Computed values

At the HSE level, K5TbCu8F32 (potassium terbium copper fluoride) in P422, #89 (remark: 4f moments left out) shows a magnetic moment of 0.00 μB per atom.
According to r²SCAN, Fe2Ru3Si (iron ruthenium silicide) in P-3m1, #164 has a volume of 12.8 Å³ per atom.
At the HSE level, ZnCO3·5H2O in P1, #1 shows a calculated band gap of 6.19 eV.
According to HSE, Na2TeI6 in P2_1/c, #14 has a calculated least direct gap of 2.49 eV and a calculated band gap with spin-orbit coupling of 1.94 eV.
At the GGA-PBEsol level, MoMn2C (molybdenum manganese carbide) in Cmcm, #63 shows a density of 9.02 g/cm³, an energy above competing phases of 77 meV/atom and a states at Fermi level of 1.03 per eV per atom.
According to r²SCAN+U, by a search for non-collinear orders, BiCuO3 in Fd-3m has a net moment with spins free to turn of 0.00 μB per formula unit.
According to r²SCAN, Ba4Mn2TaSbO11F in I4_1md, #109 has a largest altermagnetic splitting of 0.55 eV, a mean altermagnetic splitting of 0.112 eV and a lead of the best altermagnetic order over the best other of 3.6 meV per magnetic atom.
At the r²SCAN level, Zn3RuO5 (zinc ruthenium oxide) in Pmm2, #25 shows a calculated band gap of 0.00 eV.
At the r²SCAN, Reuss's bound at 300 K level, K2NiF4-type Ba2ZrO4 shows a Reuss bulk modulus at 300 K by r2SCAN of 110.8 GPa.
At the r²SCAN+rVV10 level, Bi2PtO6 (bismuth platinum oxide) in P4_2/mnm, #136 shows a formation energy of -0.94 eV per atom.
According to r²SCAN, the Co-Ni-Pt compound CoNiPt2 in P4/mmm, #123 has a bulk modulus of 228 GPa.
According to r²SCAN+rVV10, HfZrSnO6 in P21/c has a formation energy of -3.19 eV per atom.
At the r²SCAN level, NaCr4N4 (sodium chromium nitride) in I4/m, #87 shows a magnetic moment of 0.00 μB per atom.
At the r²SCAN level, MnAuGe (manganese gold germanide) in Cmcm, #63 shows a density of 10.61 g/cm³, an energy above competing phases of 206 meV/atom, a cohesive energy of 3.53 eV/atom and a states at Fermi level of 0.31 per eV per atom.
At the HSE level, wurtzite ZnSe in P63mc shows a magnetic moment of 0.00 μB per atom.
At the HSE level, Ba3PdSe4 (barium palladium selenide) in Pmmm, #47 shows a calculated band gap of 0.00 eV.